DFT results

Calculations on monoclinic scandium oxysulphide in C2/c, monoclinic with PBEsol yield a mean distance from the Sc site to its 3 nearest neighbours of 2.081 Å.
With r2SCAN, we obtain for monoclinic Sc4S2TeSeH4 in C2/m, monoclinic a mean distance from the Sc site to its 3 nearest neighbours of 2.074 Å.